Calculated properties

trigonal AlGa$_{5}$In$_{2}$P$_{8}$ in P3m1, no. 156, neutral vacant gallium site (site 4 of 5), supercell size: 48 atoms
functional: hybrid DFT (HSE06)
remark: doubtful: the moment doesn't fit the electron count, so bands are partly filled on this k-mesh
computed largest spacing between adjacent energy levels near the Fermi level: 0.774 eV
computed HOMO-LUMO gap: 0.000 eV
total spin magnetic moment of the cell: 2 Bohr magnetons
maximum local spin moment: 0.331 Bohr magnetons

orthorhombic PtAgScO$_{4}$ in Imma, no. 74, neutral vacant oxygen site (next to 1 Ag, 2 Pt and 1 Sc), supercell size: 28 atoms
functional: Hartree-Fock+SOC
computed largest spacing between adjacent energy levels near the Fermi level: 7.524 eV
computed HOMO-LUMO gap: 7.524 eV

K2ZnGe2O6 in C222_1, #20, Hg on the Zn site (Hg_Zn), 1 in 4
functional: hybrid DFT (HSE06)
computed largest spacing between adjacent energy levels near the Fermi level: 4.137 eV
computed HOMO-LUMO gap: 4.137 eV

triclinic AlIn$_{5}$P$_{3}$As$_{3}$ in P1, no. 1, neutral vacant indium site (site 3 of 5), supercell size: 24 atoms
functional: TM
computed largest spacing between adjacent energy levels near the Fermi level: 0.744 eV
computed HOMO-LUMO gap: 0.000 eV